First-principles data

formula, case, method, remark, result
fluorinated (001) surface of monoclinic HfO2 with a bridging F coverage of 7.6 nm⁻², "Si atom (in C6H15O3Si; bonded to 3 O, and to O of the surface) of reacted Si(OEt)4 (split into C6H15O3Si (on Hf and O) and C2H5O (on Hf)), adsorbed at an areal density of 0.95/nm²", r²SCAN ΔSCF on r²SCAN+rVV10 geometries, "not checked against measurements; one of several forms of this termination; the surface is metastable, as it has a lower form; other products may be lower", core-level Si 2p3/2 binding-energy shift (relative to Si bonded to 4 O in gaseous Si(OEt)4) 0.90 eV; initial-state part of the Si 2p3/2 shift (relative to Si bonded to 4 O in gaseous Si(OEt)4) 1.97 eV; final-state (screening) part of the Si 2p3/2 shift (relative to Si bonded to 4 O in gaseous Si(OEt)4) -1.07 eV
"bare, unpassivated (0001) surface of the α polymorph of Al2O3", "Si atom (bonded to 3 H, and to O of the surface) of intact adsorbed SiH3Cl, adsorbed at an areal density of 0.73/nm²", HSE06 ΔSCF on r²SCAN+rVV10 geometries, "not checked against measurements; partly dissociated, with a bond stretched by over 18%; at best metastable, as a reacted form is lower; a bond of the surface opens", core-level Si 2p3/2 binding-energy shift (relative to Si bonded to 3 H and Cl in gaseous SiH3Cl) -0.46 eV
pristine (10-10) facet of β-phase Si3N4, "Si atom (in C3H9Si; bonded to 3 C, and to N of the surface) of reacted SiMe3Cl (split into C3H9Si (on N) and Cl (on Si)), adsorbed at an areal density of 0.76/nm²", HSE06 ΔSCF on r²SCAN+rVV10 geometries, not checked against measurements; other products may be lower, core-level Si 2p3/2 binding-energy shift (relative to Si bonded to 3 C and Cl in gaseous SiMe3Cl) -0.95 eV
bare Cu2O(111), "Si atom (in SiH3; bonded to 3 H, and to O and Cu of the surface) of reacted SiH4 (split into SiH3 (on Cu and O) and H (on Cu)), coverage 0.81 per nm²", r²SCAN ΔSCF on r²SCAN+rVV10 geometries, "not checked against measurements; another termination may be more stable; the surface is metastable, as it has a lower form; includes a rearrangement of the slab; other products may be lower", core-level Si 2p3/2 binding-energy shift (relative to Si bonded to 4 H in gaseous SiH4) -0.74 eV; initial-state part of the Si 2p3/2 shift (relative to Si bonded to 4 H in gaseous SiH4) 1.63 eV; final-state (screening) part of the Si 2p3/2 shift (relative to Si bonded to 4 H in gaseous SiH4) -2.37 eV
pristine Cu(111), "Si atom (in H3OSi; bonded to 2 H and O, and to 3 Cu of the surface) of reacted SiH3(OH) (split into H3OSi (on Cu) and H (on Cu)), adsorbed at an areal density of 1.14/nm²", PBEsol ΔSCF on r²SCAN+rVV10 geometries, not checked against measurements; other products may be lower, "core-level Si 2p3/2 binding-energy shift (relative to Si bonded to 3 H and O in gaseous SiH3(OH), after adding the adsorbate-free surface's work function) -2.53 eV"
hydroxylated anatase TiO2(001) at a terminal OH coverage of 4.7 nm⁻², "Si atom (bonded to 3 H and N, and to O of the surface) of intact adsorbed trisilylamine, adsorbed at an areal density of 0.78/nm²", r²SCAN ΔSCF on r²SCAN+rVV10 geometries, not checked against measurements; the real surface's full reconstruction is left out, core-level Si 2p3/2 binding-energy shift (relative to Si bonded to 3 H and N in gaseous SiH3(NSi2H6)) -0.55 eV; initial-state part of the Si 2p3/2 shift (relative to Si bonded to 3 H and N in gaseous SiH3(NSi2H6)) 1.02 eV; final-state (screening) part of the Si 2p3/2 shift (relative to Si bonded to 3 H and N in gaseous SiH3(NSi2H6)) -1.57 eV
pristine Ti(0001), "Si atom (in SiH3; bonded to 3 H, and to 3 Ti of the surface) of the adsorbed product of the step SiH4 → SiH3* + H*, adsorbed at an areal density of 0.84/nm²", PBEsol ΔSCF on r²SCAN+rVV10 geometries, not checked against measurements; the product may have lower forms, "core-level Si 2p3/2 binding-energy shift (relative to Si bonded to 4 H in gaseous SiH4, after adding the adsorbate-free surface's work function) -3.11 eV"
clean (-111) face of ZrO2 in the monoclinic phase, "Si atom (in C3H9Si; bonded to 3 C, and to O of the surface) of reacted SiMe3F (split into C3H9Si (on O) and F (on Zr)), adsorbed at an areal density of 0.75/nm²", PBEsol ΔSCF on r²SCAN+rVV10 geometries, not checked against measurements; other products may be lower, core-level Si 2p3/2 binding-energy shift (relative to Si bonded to F and 3 C in gaseous SiMe3F) -1.12 eV
Ru(0001) surface with a 1/4 ML p(2×2) oxygen adlayer in hcp hollow sites, "Si atom (bonded to H, and to O and 2 Ru of the surface) of intact adsorbed SiH2, adsorbed at an areal density of 0.99/nm²", PBEsol ΔSCF on r²SCAN+rVV10 geometries, not checked against measurements; a bond of the surface opens, "core-level Si 2p3/2 binding-energy shift (relative to Si bonded to 2 H in gaseous SiH2, after adding the adsorbate-free surface's work function) -3.39 eV"
clean (100)-oriented TiN surface, "Si atom (bonded to 3 O and C, and to N of the surface) of intact adsorbed Si(nPr)(OMe)3, adsorbed at an areal density of 0.56/nm²", PBEsol ΔSCF on r²SCAN+rVV10 geometries, not checked against measurements; the hole is probably overscreened in this small cell, "core-level Si 2p3/2 binding-energy shift (relative to Si bonded to 3 O and C in gaseous Si(nPr)(OMe)3, after adding the adsorbate-free surface's work function) -1.71 eV"